Task: estimate the optB86b-vdW result for FeCoNi3 [Cm] (remark: doubtful: it includes the strain energy of another functional's geometry).
Answer: energy of mixing from Fe2Ni3 and Co2Ni3 in the C2/m structure -11.48 meV/atom